At the strained cells' levels (r²SCAN, without spin-orbit coupling) level, Li2SnSeS2 (Cmc21) shows a holes' deformation potential of 1.8 eV. At the r²SCAN+rVV10 level, Al2Te3 (Cc, monoclinic) shows a shear modulus of 19 GPa and a Young's modulus of 47 GPa. According to r²SCAN+rVV10, HgI7 (P-1, triclinic) has a shear modulus of 6 GPa and a Young's modulus of 17 GPa. At the r²SCAN+rVV10 level, a CsCOF3(1 0 -2) slab (P2_1/c, monoclinic) shows a surface energy of 0.17 J/m².